Simulation summary

Task: estimate the PBEsol result for a nanosheet of Hf1 Pt1 S4.
Answer: IP 6.06 eV

Task: estimate the EAM (force field) result for Fe5Co2Ni3 (space group P2/m).
Answer: compression modulus 140 GPa